Pb3SeO6 in Cmcm, at 6 GPa by DFT (LDA) → calculated band gap 1.48 eV